Simulation summary

wurtzite AlN (P63mc), Li on Al's site, charge 0, spin 1, about Cs symmetry / DD-PBE0 on HSE06 geometries / total spin population on the Al atoms: 0.00 electrons / total spin population on the Li atoms: 0.06 electrons / total spin population on the N atoms: 1.94 electrons